crystal & symmetry & system & functional & remark & result \\
\hline
HgZn$_5$S$_4$Te$_2$ & No. 146 & sheared by +1.5% between the [11-20] and [0001] axes & DFT (LDA) & - & energy relative to the unstrained cell 0.311 meV/atom; shear stress 0.300 GPa \\
Nb$_2$WSi$_6$ & No. 21 & - & DFT (PBEsol) & without LO-TO splitting & highest zone-center phonon frequency 421 cm⁻¹ \\
W$_3$TiSi$_8$ & No. 123 & - & r2SCAN+SOC & - & volume 13.5 Å³ per atom \\
SnSi$_7$ & No. 38 & lattice parameters set to GeSi$_7$ values & hybrid DFT (HSE06) & - & calculated band gap 0.55 eV \\
MoSi2-type Ti2Zn & I4/mmm & - & hybrid DFT (HSE06) & - & density of states within about 0.2 eV of the Fermi level 0.577 states/eV per atom; mean Fermi velocity 4.068 10⁵ m/s \\
Ni$_5$GeAl & No. 123 & - & PET-OMat-S (machine-learned potential) & - & lowest optical phonon at the zone centre (negative if imaginary) 121.0 cm⁻¹ \\
Ba$_6$Sr$_2$MgCa$_3$ & No. 44 & +1.5% uniaxial deformation along [100] & GAM & - & volume 52.9 Å³ per atom \\
CaSr$_2$Sb$_2$ & No. 164 & - & vdW-DF3-opt1 & - & mean electron effective mass 0.40 electron masses \\
Ta$_3$WSi$_2$ & No. 42 & - & HSE12s & - & density of states within about 0.2 eV of the Fermi level 0.526 states/eV per atom \\
BaCu$_2$Te$_2$ & No. 164 & - & DFT (PBEsol) & - & hole mass (harmonic mean over directions) 0.197 m_e \\
YIn$_2$SbTe$_6$ & No. 6 & lattice parameters set to BiIn$_2$SbTe$_6$ values & DFT (r2SCAN) & - & calculated band gap 0.44 eV \\
ZrHfN$_2$ & No. 59 & - & DFT (PBEsol) & - & volume 11.6 Å³ per atom \\
Ag2ZnSn & Cmmm & - & BEEF-vdW & - & lowest optical phonon at the zone centre (negative if imaginary) 17.98 cm⁻¹ \\
Fe$_2$P$_2$O$_7$ & No. 12 & - & rev-vdW-DF2+U & - & net magnetic moment 0.73 μB per atom \\
VMo2Co9 & P-3m1 & - & WC & - & calculated band gap 0.00 eV \\
K$_2$AgRhH$_6$ & No. 164 & - & DFT (r2SCAN) & - & calculated smallest direct gap 2.449 eV \\